Simulation summary

r²SCAN predicts that BaIr5Si3 in Cmcm, No. 63 has a shortest Ir–Si distance of 2.33 Å and a shortest Ba–Si distance of 3.36 Å.

r²SCAN+U gives Li8Mn2Pd2O11 in P1, No. 1 a shortest Mn–O distance of 1.84 Å, a shortest Li–O distance of 1.91 Å and a shortest Pd–O distance of 2.00 Å.

r²SCAN predicts that ScCo2Ni4 in I4/mmm, No. 139 has a shortest Co–Co distance of 2.31 Å, a shortest Ni–Ni distance of 2.38 Å and a shortest Sc–Ni distance of 2.59 Å.

r²SCAN gives YSc4Al2 in R-3m, No. 166 a shortest Sc–Al distance of 2.81 Å and a shortest Y–Al distance of 3.11 Å.

r²SCAN predicts that Pd3Pt6Ag in P-3m1, No. 164 has a shortest Ag–Ag distance of 2.77 Å, a shortest Pd–Pd distance of 2.77 Å and a shortest Pt–Pt distance of 2.77 Å.

r²SCAN predicts that Na2Sr2Tl in I4/mmm, No. 139 has a shortest Sr–Tl distance of 3.49 Å and a shortest Na–Na distance of 3.59 Å.

r²SCAN predicts that Sr3Zn2In3 in Cmcm, No. 63 has a shortest Zn–In distance of 2.78 Å, a shortest Sr–Zn distance of 3.39 Å and a shortest Sr–In distance of 3.40 Å.

r²SCAN gives Ba3AlSn2O9 in P-3m1, No. 164 a shortest Al–O distance of 1.95 Å, a shortest Sn–O distance of 2.06 Å and a shortest Ba–O distance of 2.85 Å.

r²SCAN+U predicts that Ag3Ni2RhO6 in C2/m, No. 12 has a shortest Rh–O distance of 2.00 Å, a shortest Ni–O distance of 2.02 Å and a shortest Ag–O distance of 2.37 Å.

r²SCAN+rVV10 gives VMo2Te4Se2 in P3m1, No. 156 a shortest V–Se distance of 2.53 Å and a shortest Mo–Te distance of 2.71 Å.

r²SCAN+rVV10 predicts that LuICl2 in C2/m has a shortest Lu–Cl distance of 2.58 Å and a shortest Lu–I distance of 2.96 Å.

r²SCAN predicts that Nb5Si2P in I4/mcm, No. 140 has a shortest Si–Si distance of 2.39 Å, a shortest Nb–Si distance of 2.57 Å and a shortest Nb–P distance of 2.71 Å.

r²SCAN predicts that ZrTi2NiPd3As4 in Pm, No. 6 has a shortest Ni–As distance of 2.42 Å, a shortest Pd–As distance of 2.43 Å, a shortest Ti–As distance of 2.49 Å and a shortest Zr–As distance of 2.70 Å.

r²SCAN gives Ba2CrN3 in Cmcm, No. 63 a shortest Cr–N distance of 1.73 Å and a shortest Ba–N distance of 2.73 Å.

r²SCAN+rVV10 gives C2H4N6O4 in P-1, No. 2 a shortest H–N distance of 1.02 Å, a shortest O–N distance of 1.22 Å, a shortest N–N distance of 1.32 Å and a shortest C–N distance of 1.33 Å.

r²SCAN+rVV10 gives Cs2Cu2HfSe4 in C222, No. 21 a shortest Cu–Se distance of 2.49 Å, a shortest Hf–Se distance of 2.50 Å and a shortest Cs–Se distance of 3.66 Å.